DFT results

Crystal, Functional, Remark, Result
tetragonal Ba3TiS5(001) on a tetragonal Sr2ZnN2(001) substrate, r2SCAN+rVV10, -, ideal work of separation (W_sep) 0.693 J/m²; shortest distance across the interface 2.51 angstrom; interface dipole -0.0930 eV
C2/c Y2SiO5(10-1) on P-6m2 InSe(0001), r2SCAN+rVV10, -, ideal work of separation (W_sep) 0.270 J/m²; shortest distance across the interface 2.97 angstrom; interface dipole 0.193 eV
Cu(001) on Sn-ended Ti2SnC(0001) (211 MAX structure), r2SCAN+rVV10, -, separation work 2.52 J/m²; work of adhesion (lesser of the work of separation and twice the metal surface energy) 2.52 J/m²; contact angle θ 75.5 degrees; interface spacing 2.32 angstrom
cubic Cr3Si(100) on an orthorhombic LaRh(010) substrate, r2SCAN+rVV10, -, ideal work of separation (W_sep) 2.54 J/m²; shortest distance across the interface 2.40 angstrom; work function difference (Cr3Si minus LaRh) 1.23 eV
P63mc AlN(10-10) on I-4 InPS4(100), r2SCAN+rVV10, -, ideal work of separation (W_sep) 0.866 J/m²; shortest distance across the interface 1.73 angstrom; interface dipole -1.30 eV
tetragonal BaMoO4(001) on an orthorhombic SiS2(010) substrate, r2SCAN+rVV10, -, ideal work of separation (W_sep) 0.336 J/m²; shortest distance across the interface 3.10 angstrom; interface dipole 0.193 eV
orthorhombic LaLuO3(100) on a tetragonal AlGaAs2(112) [zincblende (110)] substrate, r2SCAN+rVV10, -, ideal work of separation (W_sep) 1.72 J/m²; shortest distance across the interface 1.77 angstrom; interface dipole -1.32 eV
orthorhombic CaNb2O4(011) on an orthorhombic BaBr2(101) substrate, r2SCAN+rVV10, -, ideal work of separation (W_sep) 0.928 J/m²; shortest distance across the interface 2.59 angstrom; interface dipole -1.04 eV
cubic TiN(100) on a cubic LaP(100) substrate, r2SCAN+rVV10, this method failed a lab check: work of separation, ideal work of separation (W_sep) 0.881 J/m²
cubic ThP(100) on a rhombohedral RbLuO2(0001) substrate, r2SCAN+rVV10, this method failed a lab check: work of separation, ideal work of separation (W_sep) 0.264 J/m²
P-3m1 CaMg2Bi2(0001) on Fm-3m Cs2ZrCl6(111), r2SCAN+rVV10, -, ideal work of separation (W_sep) 0.265 J/m²; shortest distance across the interface 2.67 angstrom; interface dipole 0.757 eV
tetragonal Cu2HgSiTe4(001) on a monoclinic GaTe(20-1) substrate, r2SCAN+rVV10, -, ideal work of separation (W_sep) 0.259 J/m²; shortest distance across the interface 2.63 angstrom; interface dipole 0.353 eV
"F-43m GaAs(110) on Pbam Bi2Al4O9(100), fit 2", r2SCAN+rVV10, -, ideal work of separation (W_sep) 0.599 J/m²; shortest distance across the interface 1.83 angstrom; interface dipole 1.79 eV
P6/mmm ScB2(10-11) on Fm-3m CoSi2(110), r2SCAN+rVV10, -, ideal work of separation (W_sep) 3.35 J/m²; shortest distance across the interface 1.95 angstrom; work function difference (ScB2 minus CoSi2) -1.17 eV
orthorhombic CaZrO3(001) on an orthorhombic Sr2Ta2O7(010) substrate, r2SCAN+rVV10, -, ideal work of separation (W_sep) 1.10 J/m²; shortest distance across the interface 2.36 angstrom; interface dipole 0.173 eV
"cubic NbIr3(111) on a rhombohedral Sb(0001) substrate, fit 2", r2SCAN+rVV10, -, ideal work of separation (W_sep) 2.06 J/m²; shortest distance across the interface 2.54 angstrom; work function difference (NbIr3 minus Sb) 0.955 eV
tetragonal Ca4P2O(001) on an orthorhombic Rb2P3(011) substrate, r2SCAN+rVV10, -, ideal work of separation (W_sep) 0.490 J/m²; shortest distance across the interface 2.31 angstrom; interface dipole 0.715 eV
rhombohedral NiTiO3(0001) on a trigonal BaMg2Bi2(0001) substrate, r2SCAN+rVV10, -, ideal work of separation (W_sep) 2.11 J/m²; shortest distance across the interface 2.10 angstrom; interface dipole -0.536 eV
InSe(0001) (P63/mmc) on an orthorhombic AlGaN2(010) [wurtzite (10-10)] substrate, r2SCAN+rVV10, -, ideal work of separation (W_sep) 0.363 J/m²; shortest distance across the interface 2.94 angstrom; interface dipole -0.356 eV
"hexagonal YGa2(0001) on a trigonal Ge2As2Te5(0001) substrate, fit 2", r2SCAN+rVV10, this method failed a lab check: work of separation, ideal work of separation (W_sep) 2.32 J/m²
Ni(001)/PbWO4(101), r2SCAN+rVV10, this method failed a lab check: a work of adhesion's change between two substrates, separation work 1.02 J/m²; work of adhesion (lesser of the work of separation and twice the metal surface energy) 1.02 J/m²; contact angle θ 131 degrees
hexagonal TaSi2(0001) on an orthorhombic PtSi(101) substrate, r2SCAN+rVV10, -, ideal work of separation (W_sep) 3.55 J/m²; shortest distance across the interface 2.37 angstrom; work function difference (TaSi2 minus PtSi) -0.823 eV
hexagonal ZnO(0001)A on a cubic BAs(111)B substrate, r2SCAN+rVV10, -, ideal work of separation (W_sep) 3.50 J/m²; shortest distance across the interface 1.40 angstrom; interface dipole -1.07 eV
tetragonal CuAlTe2(110) on a cubic BaSnO3(110) substrate, r2SCAN+rVV10, -, ideal work of separation (W_sep) 1.41 J/m²; shortest distance across the interface 1.76 angstrom; interface dipole 0.507 eV
Pm-3m VIr3(100) on I-4 ZnAl2Se4(100), r2SCAN+rVV10, this method failed a lab check: work of separation, ideal work of separation (W_sep) 2.48 J/m²
Fm-3m ScS(100) on Fm-3m CaF2(110), r2SCAN+rVV10, this method failed a lab check: work of separation, ideal work of separation (W_sep) 0.884 J/m²
rhombohedral RbDyO2(10-14) on a rhombohedral Al2O3(11-23) substrate, r2SCAN+rVV10, -, ideal work of separation (W_sep) 1.88 J/m²; shortest distance across the interface 1.75 angstrom; interface dipole -2.23 eV
tetragonal Ca2ZnN2(001) on a monoclinic Sb2AsS2(20-1) substrate, r2SCAN+rVV10, -, ideal work of separation (W_sep) 0.722 J/m²; shortest distance across the interface 2.07 angstrom; interface dipole -1.89 eV
cubic NaBr(100) on a rhombohedral NaN3(01-12) substrate, r2SCAN+rVV10, -, ideal work of separation (W_sep) 0.242 J/m²; shortest distance across the interface 2.60 angstrom; interface dipole 0.584 eV
cubic BN(110) on a hexagonal GaN(11-20) substrate, r2SCAN+rVV10, -, ideal work of separation (W_sep) 0.844 J/m²; shortest distance across the interface 1.56 angstrom; interface dipole 0.513 eV
"monoclinic TiS3(001) on a cubic CaF2(111) substrate, fit 2", r2SCAN+rVV10, -, ideal work of separation (W_sep) 0.313 J/m²; shortest distance across the interface 3.11 angstrom; interface dipole -0.0124 eV
Fm-3m LaMg3(110) on P4/mmm PdHg(101), r2SCAN+rVV10, -, ideal work of separation (W_sep) 2.27 J/m²; shortest distance across the interface 2.54 angstrom; work function difference (LaMg3 minus PdHg) -1.13 eV